First-principles data

Within HSE06, ordered In0.4Al0.4Ga0.2Sb0.8As0.2 [Imm2, orthorhombic] is found to have a m_e* of 0.06 mₑ.